Calculated properties

Crystal, Case, Functional, Remark, Result
gaseous AlH2(tBu), name: (tert-butyl)dihydridoaluminium, G0W0@ωB97X-D3(BJ)//ωB97X-D3(BJ), not checked against measurements, "binding energy of occupied level 2 counted down from the HOMO, degenerate levels counted once 11.1 eV; binding energy of occupied level 3 counted down from the HOMO, degenerate levels counted once 11.8 eV; binding energy of occupied level 4 counted down from the HOMO, degenerate levels counted once 13.2 eV; binding energy of occupied level 5 counted down from the HOMO, degenerate levels counted once 13.6 eV; binding energy of occupied level 6 counted down from the HOMO, degenerate levels counted once 13.8 eV; binding energy of occupied level 7 counted down from the HOMO, degenerate levels counted once 15.1 eV"
gaseous Sb(CF3)3, name: tris(trifluoromethyl)antimony, G0W0@ωB97X-D3(BJ)//ωB97X-D3(BJ), not checked against measurements, "binding energy of occupied level 2 counted down from the HOMO, degenerate levels counted once 12.3 eV; binding energy of occupied level 3 counted down from the HOMO, degenerate levels counted once 15.6 eV; binding energy of occupied level 4 counted down from the HOMO, degenerate levels counted once 16.1 eV; binding energy of occupied level 5 counted down from the HOMO, degenerate levels counted once 16.4 eV; binding energy of occupied level 6 counted down from the HOMO, degenerate levels counted once 17.1 eV; binding energy of occupied level 7 counted down from the HOMO, degenerate levels counted once 17.2 eV"
gaseous AlCl2(OiPr), name: dichloro(isopropoxo)aluminium, G0W0@ωB97X-D3(BJ)//ωB97X-D3(BJ), not checked against measurements, "binding energy of occupied level 2 counted down from the HOMO, degenerate levels counted once 11.1 eV; binding energy of occupied level 3 counted down from the HOMO, degenerate levels counted once 12.1 eV; binding energy of occupied level 4 counted down from the HOMO, degenerate levels counted once 12.2 eV; binding energy of occupied level 5 counted down from the HOMO, degenerate levels counted once 12.5 eV; binding energy of occupied level 6 counted down from the HOMO, degenerate levels counted once 12.7 eV; binding energy of occupied level 7 counted down from the HOMO, degenerate levels counted once 13.3 eV"
gaseous AlI3, name: aluminium triiodide, G0W0@ωB97X-D3(BJ)//ωB97X-D3(BJ), not checked against measurements, "binding energy of occupied level 2 counted down from the HOMO, degenerate levels counted once 10.3 eV; binding energy of occupied level 3 counted down from the HOMO, degenerate levels counted once 11.0 eV; binding energy of occupied level 4 counted down from the HOMO, degenerate levels counted once 11.9 eV; binding energy of occupied level 5 counted down from the HOMO, degenerate levels counted once 14.2 eV; binding energy of occupied level 6 counted down from the HOMO, degenerate levels counted once 21.3 eV; binding energy of occupied level 7 counted down from the HOMO, degenerate levels counted once 21.8 eV"
gaseous MgCl(OiPr), name: chloro(isopropoxo)magnesium, G0W0@ωB97X-D3(BJ)//ωB97X-D3(BJ), not checked against measurements, "binding energy of occupied level 2 counted down from the HOMO, degenerate levels counted once 11.6 eV; binding energy of occupied level 3 counted down from the HOMO, degenerate levels counted once 12.6 eV; binding energy of occupied level 4 counted down from the HOMO, degenerate levels counted once 12.8 eV; binding energy of occupied level 5 counted down from the HOMO, degenerate levels counted once 13.5 eV; binding energy of occupied level 6 counted down from the HOMO, degenerate levels counted once 13.8 eV; binding energy of occupied level 7 counted down from the HOMO, degenerate levels counted once 14.7 eV"
gaseous SnCl(OH)3, name: chlorotrihydroxotin, G0W0@ωB97X-D3(BJ)//ωB97X-D3(BJ), not checked against measurements, "binding energy of occupied level 2 counted down from the HOMO, degenerate levels counted once 12.3 eV; binding energy of occupied level 3 counted down from the HOMO, degenerate levels counted once 12.5 eV; binding energy of occupied level 4 counted down from the HOMO, degenerate levels counted once 13.5 eV; binding energy of occupied level 5 counted down from the HOMO, degenerate levels counted once 15.2 eV; binding energy of occupied level 6 counted down from the HOMO, degenerate levels counted once 17.1 eV; binding energy of occupied level 7 counted down from the HOMO, degenerate levels counted once 18.7 eV"
gaseous SnMe3(NEt2), name: (diethylamido)trimethyltin, G0W0@ωB97X-D3(BJ)//ωB97X-D3(BJ), not checked against measurements, "binding energy of occupied level 2 counted down from the HOMO, degenerate levels counted once 10.2 eV; binding energy of occupied level 3 counted down from the HOMO, degenerate levels counted once 10.6 eV; binding energy of occupied level 4 counted down from the HOMO, degenerate levels counted once 11.9 eV; binding energy of occupied level 5 counted down from the HOMO, degenerate levels counted once 12.4 eV; binding energy of occupied level 6 counted down from the HOMO, degenerate levels counted once 12.9 eV; binding energy of occupied level 7 counted down from the HOMO, degenerate levels counted once 13.3 eV"
gaseous SnH2Br2, name: dibromodihydridotin, G0W0@ωB97X-D3(BJ)//ωB97X-D3(BJ), not checked against measurements, "binding energy of occupied level 2 counted down from the HOMO, degenerate levels counted once 11.1 eV; binding energy of occupied level 3 counted down from the HOMO, degenerate levels counted once 12.5 eV; binding energy of occupied level 4 counted down from the HOMO, degenerate levels counted once 12.7 eV; binding energy of occupied level 5 counted down from the HOMO, degenerate levels counted once 13.3 eV; binding energy of occupied level 6 counted down from the HOMO, degenerate levels counted once 17.5 eV; binding energy of occupied level 7 counted down from the HOMO, degenerate levels counted once 24.2 eV"
gaseous ZnCl(StBu), name: (tert-butanethiolato)chlorozinc, G0W0@ωB97X-D3(BJ)//ωB97X-D3(BJ), not checked against measurements, "binding energy of occupied level 2 counted down from the HOMO, degenerate levels counted once 10.5 eV; binding energy of occupied level 3 counted down from the HOMO, degenerate levels counted once 11.5 eV; binding energy of occupied level 4 counted down from the HOMO, degenerate levels counted once 11.5 eV; binding energy of occupied level 5 counted down from the HOMO, degenerate levels counted once 11.6 eV; binding energy of occupied level 6 counted down from the HOMO, degenerate levels counted once 12.5 eV; binding energy of occupied level 7 counted down from the HOMO, degenerate levels counted once 13.0 eV"
gaseous SbCl3(NHMe2), name: trichloro(dimethylamine)antimony, G0W0@ωB97X-D3(BJ)//ωB97X-D3(BJ), not checked against measurements, "binding energy of occupied level 2 counted down from the HOMO, degenerate levels counted once 10.8 eV; binding energy of occupied level 3 counted down from the HOMO, degenerate levels counted once 11.0 eV; binding energy of occupied level 4 counted down from the HOMO, degenerate levels counted once 11.3 eV; binding energy of occupied level 5 counted down from the HOMO, degenerate levels counted once 11.8 eV; binding energy of occupied level 6 counted down from the HOMO, degenerate levels counted once 12.7 eV; binding energy of occupied level 7 counted down from the HOMO, degenerate levels counted once 13.4 eV"
gaseous CdF2, name: cadmium difluoride, G0W0@ωB97X-D3(BJ)//ωB97X-D3(BJ), not checked against measurements, "binding energy of occupied level 2 counted down from the HOMO, degenerate levels counted once 13.9 eV; binding energy of occupied level 3 counted down from the HOMO, degenerate levels counted once 19.9 eV; binding energy of occupied level 4 counted down from the HOMO, degenerate levels counted once 34.6 eV"